Compound  Space group  Case  Functional  Remark  Result
wurtzite AlN  P63mc  Ba on Al's site  DFT (r2SCAN)  this charge state isn't settled  Bader charge of the Ba atom in charge state +3 1.44 e
2H-WS2  P63/mmc  Ba on W's site  r2SCAN+rVV10  -  Bader charge of the Ba atom in charge state +1 1.22 e; Bader charge of the Ba atom in charge state -1 1.15 e